Within HSE06 hybrid DFT, NaHg2GaS4 [C2] is found to have a computed band gap of 1.93 eV. InAl3Sb3As [P3m1] was studied in vdW-DF2, where its computed band gap equals 0.00 eV. Within OFR2, AlAu [P2₁/m] is found to have a computed band gap of 0.00 eV. Measurements on AlAu (P21/m) find a band gap of 0 eV (monoclinic B31, metallic, no gap). SnCdS [P3m1] (-1.2% (0001) biaxial strain) was studied in DFT-LDA, where its computed band gap equals 0.00 eV. Within optB88-vdW, kotulskite (palladium monotelluride) is found to have a computed band gap of 0.00 eV. Experimentally, it has a band gap of 0 eV (NiAs type, a metal, no gap). Within HSE06 hybrid DFT, Sr2TaNO3 [Immm] is found to have a computed band gap of 1.79 eV. Pd₆Ta₇ [R3̄m] was studied in HSE06 hybrid DFT, where its computed band gap equals 0.00 eV. PS2 [C2] (on the lattice of AsS2) was studied in r2SCAN0, where its computed band gap equals 3.55 eV.